Crystal; System; Method; Remark; Mean atoms-in-molecules (AIM) charge by Bader partitioning for added Br with Ga coordination number 1 [e]; Average Br–Ga bond length of added Br bonded to 1 Ga [angstrom]
OH-terminated a-InGaZnO4 (rearranged) after substitution of Br for 5.2 OH per nm²; 1.16 nm² cell; r²SCAN+rVV10; "a rebuilt layer, which a real surface needn't reach; one patch of a glass that a learned potential made"; -0.53; 2.276